When Cl6 Cs1 Hg1 In1 (P312, no. 149) is calculated with GGA-PBEsol, the elastic tensor component C33 is 16.35 GPa, the elastic tensor component C44 is 6.05 GPa, the Poisson's ratio ν_H in the Hill approximation is 0.358, the v_L (polycrystal) is 2.494 km s⁻¹, the transverse acoustic velocity v_T in polycrystalline form is 1.172 km s⁻¹ and the Θ_D (elastic) is 121.7 K.
When Ge2 Hf1 Ta1 Zr2 (P4mm, no. 99) is calculated with GGA-PBEsol, the elastic tensor component C33 is 309.1 GPa, the elastic tensor component C44 is 56.44 GPa, the Poisson's ratio ν_H in the Hill approximation is 0.334, the v_L (polycrystal) is 4.562 km s⁻¹, the transverse acoustic velocity v_T in polycrystalline form is 2.278 km s⁻¹ and the Θ_D (elastic) is 288.1 K.
When H6 Mg1 Pb1 Sr1 (P3m1, no. 156) (using the BaSrMgH6 cell parameters) is calculated with r²SCAN, the elastic tensor component C33 is 42.63 GPa, the elastic tensor component C44 is 9.08 GPa, the Poisson's ratio ν_H in the Hill approximation is 0.225, the v_L (polycrystal) is 3.061 km s⁻¹, the transverse acoustic velocity v_T in polycrystalline form is 1.824 km s⁻¹ and the Θ_D (elastic) is 254.8 K.
We ran GGA-PBEsol on Ba2MgCd4Al3 (P-4m2) and found that its elastic tensor component C33 is 56.55 GPa, its elastic tensor component C44 is 30.58 GPa, its Poisson's ratio ν_H in the Hill approximation is 0.299, its v_L (polycrystal) is 3.703 km s⁻¹, its transverse acoustic velocity v_T in polycrystalline form is 1.982 km s⁻¹ and its Θ_D (elastic) is 223.6 K.
When Ga2 La1 Lu1 Ni4 (P-6m2, no. 187) is calculated with GGA-PBEsol, the elastic tensor component C33 is 122.8 GPa, the elastic tensor component C44 is 27.99 GPa, the Poisson's ratio ν_H in the Hill approximation is 0.327, the v_L (polycrystal) is 4.168 km s⁻¹, the transverse acoustic velocity v_T in polycrystalline form is 2.115 km s⁻¹ and the Θ_D (elastic) is 278.1 K.
We ran r²SCAN on Ag1 F1 Sr1 Te1 (P4/nmm, no. 129) and found that its elastic tensor component C33 is 61.23 GPa, its elastic tensor component C44 is 26.41 GPa, its Poisson's ratio ν_H in the Hill approximation is 0.305, its v_L (polycrystal) is 3.643 km s⁻¹, its transverse acoustic velocity v_T in polycrystalline form is 1.930 km s⁻¹ and its Θ_D (elastic) is 226.6 K.
When Nb1 Ru2 Ti3 (P4/mmm, no. 123) is calculated with HSE, the elastic tensor component C33 is 273.9 GPa, the elastic tensor component C44 is 95.89 GPa, the Poisson's ratio ν_H in the Hill approximation is 0.295, the v_L (polycrystal) is 6.359 km s⁻¹, the transverse acoustic velocity v_T in polycrystalline form is 3.429 km s⁻¹ and the Θ_D (elastic) is 458.8 K.
When CaSnS2 (P4/nmm) (started as Pmn21) is calculated with vdW-DF-cx, the elastic tensor component C33 is 135.1 GPa, the elastic tensor component C44 is 18.15 GPa, the energy relative to the P21/m phase is 0.00 meV/atom, the Poisson's ratio ν_H in the Hill approximation is 0.261, the v_L (polycrystal) is 5.125 km s⁻¹ and the transverse acoustic velocity v_T in polycrystalline form is 2.914 km s⁻¹.